DFT results

With r²SCAN, we obtain for Zr2MnFe3 [P63/mmc] a bulk modulus of 128 GPa.

With HSE, we obtain for struvite-(K) (KMgPO4·6H2O) a computed least direct gap of 6.65 eV.

With HSE06+D3, we obtain for KC4H4O5N2SF·H2O [P-1] a computed band gap of 5.80 eV.

Calculations on Ga2Fe6N [P4/mmm] with r²SCAN yield a formation energy of -0.11 eV/atom.

Calculations on K3Li3P2 [R-3m] with HSE yield a computed least direct gap of 2.01 eV.

Calculations on NiCa2C2 [C2/c] with r²SCAN yield a formation energy of -0.18 eV/atom.

Calculations on TiAsTe [Immm] with revTPSS yield a bulk modulus of 90 GPa.

Calculations on Ag2CuSbS4 [I-42m] with r²SCAN yield a bulk modulus of 61 GPa.

Calculations on SrLi2Cl4 [I-42d] with r²SCAN yield a volume of 23.3 Å³/atom.

With r²SCAN, we obtain for AlFe2Ho [Pmma] a density of 7.42 g/cm³, an energy above competing phases of -7 meV/atom and a states at Fermi level of 0.47 per eV per atom.

With r²SCAN, we obtain for a (210)-oriented surface of SrLiAs [Pnma] an ionization potential of 3.85 eV.

Calculations on BaSe2S [P21] with diffusion Monte Carlo on cohesion (with LDA's fixed nodes) yield a cohesive energy by diffusion Monte Carlo of 3.74 eV per atom.

Calculations on OsMoTa2 [Fm-3m] with r²SCAN yield a magnetic moment of 0.00 μB/atom.

Calculations on VCdAgO4 [Cmcm] with the RPA on formation and cohesion (on r2SCAN's orbitals) yield a formation energy by the RPA of -1.65 eV per atom.

Calculations on Co2Sc3 [C2/m] with r²SCAN yield a magnetic moment of 0.00 μB/atom.

With r2SCAN+U, we obtain for rutile (titania) a shear modulus of 121 GPa and a Young's modulus of 310 GPa. In experiments on it, the shear modulus is 113.6 GPa (rutile, 298 K) and the Young's modulus is 283 GPa (rutile, ceramic).

Calculations on FeGa [Pmna] with PBEsol+DMFT at 600 K with a fixed double counting, paramagnetic yield a paramagnet's gap by DMFT of 0.0 eV, a mass enhancement by DMFT of 4.31, an electronic heat capacity coefficient γ by DMFT, per formula unit of 38.5 mJ/(mol K²), a largest instantaneous local moment along one axis by DMFT of 2.19 μB and a paramagnet's largest lasting local moment along one axis by DMFT of 1.56 μB.

Calculations on Ti2VO5 [C2/c] with r2SCAN+U yield a lead of parallel spins over the best other order of -3.9 meV per magnetic atom.

With r²SCAN, we obtain for AlNi4Ge3 [R3] a magnetic moment of 0.00 μB/atom.

Calculations on gamma-C2S [Pnma] with r²SCAN yield a magnetic moment of 0.00 μB/atom.

With r2SCAN+rVV10, we obtain for a (01-1)-oriented surface of diphosphorus tetrachloride (P2Cl4) [P-1] a surface energy of 0.12 J/m2.

Calculations on rock salt lead(II) telluride [Fm-3m] with r2SCAN, Reuss's bound at 300 K yield a Reuss bulk modulus at 300 K by r2SCAN of 38.6 GPa. As measured, it has a bulk modulus of 38.9 GPa (NaCl-type, 298 K, X-ray diffraction).

With r²SCAN, we obtain for BeLiKH4 [Pnma] a density of 1.07 g/cm³, an energy above competing phases of 19 meV/atom and a cohesive energy of 2.57 eV/atom.

With DD-r2SCANH with spin-orbit coupling, we obtain for BaAl4Se7 [Pc] a computed band gap of 4.11 eV.